r2SCAN0 run on rhombohedral InO4ScZn (space group No. 160), neutral In on the Sc site, under +3% of biaxial strain in the (0001) plane, 28-atom cell finished: calculated largest energy gap near the Fermi level = 4.172 eV, calculated energy gap between occupied and unoccupied states = 4.172 eV
PBE run on tetragonal InLiO2(001) surface, 9.3 Å film finished: VBM depth below vacuum = 5.21 eV
PBE+D3 run on tetragonal ordered InAs0.8Sb0.2(100) surface (space group No. 119), 8.8 Å film finished: VBM depth below vacuum = 4.64 eV
PBE run on rhombohedral Al3As4In2Sb(11-20) surface (space group No. 160), 4.3 Å film finished: electron affinity = 3.64 eV